First-principles data

Within DFT (PBE), Sc2O2S (I4/mmm) is found to have a lowest ω_opt(Γ) (< 0 if imaginary) of -91.46 cm⁻¹.